Ni2In2O5 (No. 36) was studied in r2SCAN, where its calculated k-mesh bandgap (can be wider than the actual bandgap, values under 0.1 eV given as 0) equals 0.00 eV.

Mn5Au4Cu (No. 74) was studied in PBE, where its calculated k-mesh bandgap (can be wider than the actual bandgap, values under 0.1 eV given as 0) equals 0.00 eV.